Simulation summary

* a free-standing (001) film of 6 cation layers cut from antipolar orthorhombic (Pbca) HfO2, indexed on a 10.0 × 5.2 × 5.0 Å cell, with 2 × (O replaced by NH) on each face per 52 Å² cell: one-shot HSE06 on r2SCAN+rVV10 orbitals and geometries (remark: not checked against measurements; sensitive to the arrangement of H; the k-mesh can miss a band edge) average bulk-based EA of the two surfaces 1.41 eV
* slab model of the orthorhombic Pca21 ZrO2 (011) surface (free-standing, 6 cation layers), Ps along c, 1×2 surface mesh, O²⁻ added to and removed from the positive and negative faces respectively, 1 each per 76 Å² cell: one-shot HSE06 on r2SCAN+rVV10 orbitals and geometries (remark: not checked against measurements; the k-mesh can miss a band edge) bulk-referenced electron affinity (positive polarization face) 1.52 eV, bulk-referenced electron affinity (negative polarization face) 1.22 eV
* m-Hf0.5Zr0.5O2 (100) slab in vacuum (P21/c, 6 cation layers), clean (2×1) slab, Hf planes alternating with Zr planes: HSE06 on r2SCAN+rVV10 geometries (remark: not checked against measurements; the k-mesh can miss a band edge) average bulk-based EA of the two surfaces 3.22 eV